Calculated properties

scission of the Si–O bond in the borosilicate glass model cluster SiF₃-OB(OH)₂ by aqueous OH⁻, plus 3 explicit H2O, etchant conc. 1 M, proceeding associatively
functional: r2SCAN-D4/SMD//B3LYP-D4
remark: this method missed its lab check; the change with temperature is unreliable
log10(k_Eyring/s⁻¹) per bond at 80 °C with 1 mol/L etchant: 5.1

formation of [Ti(C₂O₄)(OH)(H₂O)₃]⁺(aq) from [TiO(C₂H₂O₄)(H₂O)₄]²⁺(aq) with release of H⁺ and H₂O into solution, ligand, in any protonation state: oxalate
functional: ωB97M-V/C-PCM//B3LYP-D4 with no outer waters and a literature proton hydration energy
remark: the same calculation in ωB97M-V/SMD missed its lab check
acid dissociation constant (pKa) at 25 °C: -15.1

amorphous In-Ga-Zn oxide (In:Ga:Zn = 1:1:4), O atom (bonded to 1 In and 3 Zn; 3.84 Å from the defect) at an O vacancy holding one H (charge +1; as H on metal; the missing O was bonded to 1 In and 3 Zn; nearest metals Zn at 1.9 Å, Zn at 1.9 Å, Zn at 1.9 Å, In at 2.4 Å and Zn at 3.4 Å)
functional: DFT-r2SCAN
remark: such values missed their lab check; a learned potential made the glass
electric quadrupole coupling constant C_Q of the O-17 nucleus: -2.24 MHz
asymmetry parameter of the nuclear quadrupole interaction: 0.66

interstitial O atom at the TiN(111)/C54-TiSi₂(001) coincidence interface with Ti termination on the TiN side, area per solute 1.38 nm², commensurate at 7:19 surface cells, twist angle of 4.2°, in-plane strains of -3.1% and -3.6% in TiN, lattice axes labelled a < b < c
functional: DFT-PBEsol
remark: the same calculation in r2SCAN missed its lab check; an idealized interface, with no sites tried inside the TiN; the host has moments that may be an artifact; the interface was relaxed in a higher electronic state; the conductor would break within itself first
free-surface minus interface segregation energy per solute atom (Rice-Wang, negative = embrittling), with the solute on the TiN fracture surface: -1.72 eV

Mo(110) slab, initially bare, with Cl surface coverage of 3.6 atoms per square nanometre, reaction 1/2 Cl2(g) → Cl(surface), surface area of 0.84 nm² per cell
functional: RPBE//r2SCAN+rVV10
remark: r2SCAN+rVV10 missed its lab check
integral reaction energy at this coverage, averaged from zero coverage: -2.56 eV
mean ΔE_rxn from 1.2 nm⁻² up to this coverage: -2.56 eV

hydroxylated rutile SnO₂ (110) surface with terminal and bridging OH densities of 4.7 and 4.7 nm⁻² respectively, reaction O-H* + (O)2Sn(NMe2)2* → (O)3Sn(NMe2)* + HNMe2 (later ligand exchange; following O-H* + Sn(NMe2)4 → O-Sn(NMe2)3* + HNMe2 and then O-H* + O-Sn(NMe2)3* → (O)2Sn(NMe2)2* + HNMe2; the grafted Sn is bonded to two O of the surface), A = 1.29 nm² per surface cell
functional: rev-vdW-DF2//r2SCAN+rVV10
remark: not checked against measurements; sensitive to the slab's thickness; the proton has already passed before the step; the starting fragment isn't quite the equation's
E_rxn to fully separated products: 1.86 eV
reaction energy to the separated products at the best site found: 0.96 eV

bare (100) face of TiN, reaction iPrOH → OiPr* + H* (by O-H scission, with the H going to the surface's N; iPrOH = isopropanol), A = 1.16 nm² per cell
functional: rev-vdW-DF2//r2SCAN+rVV10
remark: r2SCAN+rVV10 missed its lab check on barriers
apparent barrier (transition state vs. separated reactants): -0.44 eV

amorphous HfO₂ with 10.0 HBr nm⁻² adsorbed on the clean surface, surface area of 1.20 nm² per cell
functional: r2SCAN+rVV10
remark: a rebuilt layer, which a real surface needn't reach; one patch of a glass that a learned potential made
mean net atomic charge (Bader) before modification, surface O that gains 1 added H neighbours: -1.30 e
mean QTAIM (Bader) atomic charge of surface O in the modified surface, 1 added H attached: -1.32 e
average initial length of the O–Hf back bonds left unbroken by the modification, for surface O atoms that bond to 1 added H: 2.085 Å
mean O–Hf back-bond length after modification, intact back bonds of surface O bonded to 1 added H: 2.236 Å

amorphous indium gallium zinc oxide with an atomic ratio of In:Ga:Zn = 2:2:1, O atom (neighbours Ga at 1.82 Å (which has 4 O), Zn at 2.04 Å (5 O), In at 2.20 Å (6 O)), quenched sample no. 1, free of defects
functional: r2SCAN ΔSCF
remark: not checked against measurements; a learned potential made the glass
O 1s core-level binding energy shift relative to the O average in the defect-free film: 0.24 eV

otherwise H-covered Si(001)-2×1, with one Ga atom just under the site, reaction Si2H6(g) → SiH3* + SiH3* (dissociative adsorption) at the two atoms of one dimer (bare Si and bare Si), 2.36 nm² cell
functional: transition-state theory on r2SCAN+rVV10
remark: this method missed its lab check on barriers
log10(k/s⁻¹) from the adsorbed state at 800 °C: 10.5
log10(k/s⁻¹) from the adsorbed state at 1000 °C: 10.8

AlClF₂* dissociation to AlClF* + F* on the (110) face of the γ phase of TiAl, Al-terminated
functional: optB88-vdW//rev-vdW-DF2
remark: this method puts whole depositions too far uphill
energy of reaction with all species adsorbed separately: 0.48 eV

reaction 2 WO2Cl2(g) → W(s) + WOCl4(g) + 3/2 O2(g)
functional: ωB97M-V with measured sublimation enthalpies
remark: this method missed its lab check
ΔH_298K for the reaction: 6.84 eV

gas-phase reaction RuOF₄ + SiH₃N(CH₃)₂ → RuO(N(CH₃)₂)F₃ + SiH₃F
functional: transition-state theory with Eckart tunneling on PW6B95-D3(BJ)//ωB97X-D3(BJ)
remark: not checked against measurements; in ωB97M-V at 300 °C it's limited by collisions, so only an upper bound; overstated, as the saddle lies below the reactants
log10 of the bimolecular rate constant in cm³/(molecule·s) at 100 °C (high-pressure limit): -9.5
log10 of the bimolecular rate constant in cm³/(molecule·s) at 200 °C (high-pressure limit): -9.5
log10 of the bimolecular rate constant in cm³/(molecule·s) at 300 °C (high-pressure limit): -9.4
log10 of the bimolecular rate constant in cm³/(molecule·s) at 400 °C (high-pressure limit): -9.5

gas-phase reaction GaMe2(OSiH3) → GaMe(OSiH3) + Me
functional: ωB97M-V//PBE0-D3(BJ)
remark: not checked against measurements
DH_298 (bond dissociation enthalpy): 314.1 kJ mol⁻¹
ΔG (298 K, 1 bar): 270 kJ mol⁻¹
ΔG (500 K, 1 bar): 238 kJ mol⁻¹
ΔG (700 K, 1 bar): 207 kJ mol⁻¹

amorphous indium gallium zinc oxide with an atomic ratio of In:Ga:Zn = 5:1:3, O atom (bonded to 3 In and 1 Zn; 2.64 Å from the defect) (the lower in shift of 2 such) at an O vacancy holding one H (charge +1; as H on metal; the missing O was bonded to 3 In and 1 Ga; nearest metals Ga at 1.8 Å, In at 2.2 Å, In at 2.3 Å, In at 2.3 Å and In at 3.4 Å)
functional: DFT-r2SCAN
remark: not checked against measurements; a learned potential made the glass; without the cell's charged background, about 0.2 eV higher per unit of positive charge; with the core hole its sign may differ
initial-state O 1s core-level shift (CLS) from the mean O binding energy in the defect-free film: 0.11 eV
ΔEB(O 1s, initial state) with respect to the same site in the defect-free cell: 0.30 eV

amorphous indium gallium zinc oxide with an atomic ratio of In:Ga:Zn = 1:1:2, Zn atom (bonded to 5 O; to 4 O without the defect; 3.15 Å from the defect) at an O vacancy holding two H (charge 0; as two H on metals; the missing O was bonded to 2 In and 2 Zn; nearest metals Zn at 2.1 Å, Zn at 2.2 Å, In at 2.2 Å, In at 2.5 Å and Zn at 3.5 Å)
functional: HSE06 on r2SCAN geometries
remark: such values missed their lab check; a learned potential made the glass
⁶⁷Zn quadrupolar coupling constant C_Q: 27.1 MHz

hydrogen in-diffusion at Rh(111), θ_H = 1.8 atoms/nm², lowest surface minimum → lowest subsurface minimum ≤ 2.15 Å deep, tunneling excluded
functional: BEEF-vdW + harmonic transition-state theory on rescaled rev-vdW-DF2 geometries and vibrations
lg(k/s⁻¹) at 200 °C: 5.1
lg(k/s⁻¹) at 300 °C: 6.5
lg(k/s⁻¹) at 400 °C: 7.5

wurtzite GaN(0001) sandwiched between short-circuited N-terminated MoN(0001) electrodes, ferroelectric thickness 8 cation layers, mismatch strain applied to NiAs-type MoN, abrupt junctions, one domain, layer 1 next to the electrode that P points away from
functional: r2SCAN+rVV10
remark: not checked against measurements; an electrode reconstructed
g(EF) for cation layer 1: 0.0062 per eV per cation
g(EF) for cation layer 2: 0.00073 per eV per cation
g(EF) for cation layer 3: 0.00014 per eV per cation
g(EF) for cation layer 4: 0.00016 per eV per cation
g(EF) for cation layer 5: 0.00055 per eV per cation
g(EF) for cation layer 6: 0.0021 per eV per cation

CH₃Cl(ads) on Si-terminated WSi₂(112), tetragonal phase
functional: detailed balance with unit sticking on r2SCAN+rVV10//rev-vdW-DF2
remark: the same calculation in rev-vdW-DF2 missed its lab check on binding energies
log10(k_des/s⁻¹) at 200 °C: 10.5
log10(k_des/s⁻¹) at 300 °C: 11.1
log10(k_des/s⁻¹) at 400 °C: 11.4

germanium, P(Ge)-Fᵢ complex, at the measured lattice, charge 0, C3v symmetry, local vibrational mode: the highest of 2, 2-fold degenerate
functional: DFT-HSE06
remark: the cell may be too small
harmonic vibrational frequency (64-site supercell, single k-point): 349 cm^-1

the gas-phase dissociative electron attachment e⁻ + WOCl4(NHMe2) → WOCl3(NHMe2)⁻ + Cl
functional: r2SCAN-D4//ωB97X-D3(BJ)
remark: not checked against measurements; a ground state's spin is unsure
thermodynamic threshold (T = 0 K): 1.32 eV

low-density a-InGaZnO₄ model with ρ = 4.75 g·cm⁻³, O atom (bonded to 2 Ga and 1 Zn; 3.94 Å from the defect) at interstitial H (charge -1; as a hydroxyl; nearest metals Zn at 2.6 Å, In at 2.8 Å, In at 2.8 Å, Zn at 2.9 Å and Zn at 3.1 Å)
functional: DFT-r2SCAN
remark: not checked against measurements; a learned potential made the glass; it may ionize in a larger cell; metals trap two of the electrons, and in HSE06 such forms are almost never as stable as charge +1; without the cell's charged background, about 0.2 eV higher per unit of positive charge; with the core hole its sign may differ
initial-state O 1s core-level shift (CLS) from the mean O binding energy in the defect-free film: 0.48 eV
ΔEB(O 1s, initial state) with respect to the same site in the defect-free cell: -0.13 eV

Al(CH₃)₂Cl + HCOOH → Al(HCOO)(CH₃)₂ + HCl protolysis transition state in the gas phase, singlet PES
functional: ωB97X-D3(BJ)
magnitude of the imaginary wavenumber: 166 cm^-1
Hirshfeld group charge Q of the atoms originating from the first reactant: 0.13 e

CaPd₂P₂ (I4/mmm, tetragonal), structure optimized with r2SCAN
functional: r2SCAN + Boltzmann transport with a constant mean free path
remark: this method missed its lab check; the mean Hall coefficient's sign depends on the scattering that is assumed; the bands' parts of the mean Hall coefficient nearly cancel, so unequal scattering could change even its sign
ordinary low-field Hall coefficient RH for B ∥ a at 295 K (negative for electrons): 0.007 ×10⁻¹⁰ m³/C
ordinary part of the weak-field Hall coefficient at 295 K for H//c (RH < 0 if electron-like): 0.458 ×10⁻¹⁰ m³/C
ordinary RH at 295 K (low-field limit, directional average, negative if electron-like): 0.157 ×10⁻¹⁰ m³/C